Calculations on initially bare NiAl(110), after adsorbing 8.7 F per nm² (0.92 nm² cell) with r2SCAN+rVV10 (remark: a rebuilt layer, which a real surface needn't reach) yield a mean Bader charge before the modification (surface Al bonded to 1 F of the added atoms) of 1.51 e, a mean Bader charge after the modification (surface Al bonded to 1 F of the added atoms) of 1.86 e, a mean length of the intact back bonds to Ni before the modification (surface Al bonded to 1 F of the added atoms) of 2.521 Å and a mean length of the intact back bonds to Ni after the modification (surface Al bonded to 1 F of the added atoms) of 2.415 Å.
Calculations on conversion of the ring species cyclo[C(CH2CH3)CH2CH2CH2CH2CH]* to cyclo[C(CH2CH3)CH2CH2CH2CHCH]* with release of H* onto Mo(110) with RPBE//rev-vdW-DF2 (remark: the reactant is unbound in this method, so this means little) yield an activation barrier from the adsorbed reactant of 0.29 eV.
Calculations on gaseous SnH3(NHMe) (name: trihydrido(methylamido)tin) with r2SCAN-D4//ωB97X-D3(BJ) (remark: not checked against measurements; the ion is at best metastable) yield an adiabatic electron affinity of -0.07 eV and an anion vertical detachment energy of 1.10 eV.
With transition-state theory on r2SCAN+rVV10, we obtain for the reaction O-H* + HfCp2Cl2 → O-Hf(C5H5)2Cl* + HCl (HfCp2Cl2 = dichlorobis(cyclopentadienyl)hafnium) on β-Si3N4(0001) with mixed OH/NH termination (6.0 and 6.0 groups per nm², respectively) (1.50 nm² slab cell, gas phase at 10 Pa) (remark: not checked against measurements; the slab has a lower form) a Arrhenius activation energy of desorption of the gaseous product (250 °C) of 0.29 eV, a log10 of the prefactor of desorption of the gaseous product in s⁻¹ (250 °C) of 15.1 and a log10 of the rate constant of desorption of the gaseous product in s⁻¹ (250 °C) of 12.3.
Calculations on gaseous Y(EtCp)3 (name: tris(ethylcyclopentadienyl)yttrium) with binary-encounter-Bethe (BEB) theory on Hartree-Fock orbitals with an ωB97M-V threshold (remark: not checked against measurements; Hartree-Fock's electronic state may differ from DFT's) yield a total electron-impact ionization cross section at 50 eV of 49.1 Å², a total electron-impact ionization cross section at 70 eV of 51.9 Å², a total electron-impact ionization cross section at 100 eV of 50.4 Å², a total electron-impact ionization cross section at 200 eV of 39.8 Å², a total electron-impact ionization cross section at 500 eV of 23.3 Å² and a total electron-impact ionization cross section at 1000 eV of 14.1 Å².
With rev-vdW-DF2//r2SCAN+rVV10, we obtain for the reaction CHO2* → CHO* + O* at a full inhibitor layer of HCOOH (bound by HCOOH → CHO2* + ½ H2; 7.4 per nm²) on clean W(110) (surface cell area 1.48 nm²) (remark: r2SCAN+rVV10 missed its lab check on layers' densities and losses; a higher saddle may lie on the way) an activation barrier of 1.63 eV.
With r2SCAN+rVV10, we obtain for SiMeCl3 adsorbed on amorphous HfO2 with 6.7 OH per nm² (non-dissociative adsorption, θ = 0.84 nm⁻²) (remark: not checked against measurements; one small patch, and a learned potential made the glass; at best metastable, as a reacted form is lower in r2SCAN+rVV10; a bond of the surface opens) an adsorption energy (negative if bound) of -1.12 eV.
With HSE06 on r2SCAN geometries, we obtain for interstitial Sb in amorphous SiO2 (charge q = +2, E_F − E_VBM = E_g/2, mean of the per-cell minimum-energy sites) (remark: not checked against measurements; a learned potential made the glass) a solution energy (against a free Sb atom) of 1.93 eV.